Simulation summary

At the r2SCAN meta-GGA level, amorphous Sb21Si15Te64 (remark: a learned potential made the glass) shows a static relative permittivity of 26.3.

According to r2SCAN meta-GGA, amorphous Ge20Te45Se35 (remark: a learned potential made the glass) has a static relative permittivity of 17.7.